Simulation summary

DFT-r2SCAN run on bixbyite In2O3 (Ia-3), Si on In's site next to Si on In's site, charge +2, C1 symmetry, local vibrational mode: the 5th highest of 8 found about its light atoms, mainly a stretch of O-Si (remark: its lab check passed, but had no case like this; further local modes may be missing) finished: harmonic frequency shift Δω of the defect with a ³⁰Si–³⁰Si pair relative to ²⁸Si–²⁸Si = -5.6 cm^-1, harmonic isotopic shift on replacing ¹⁶O with ¹⁸O at a site 1.70 Å from the defect's Si = -27.5 cm^-1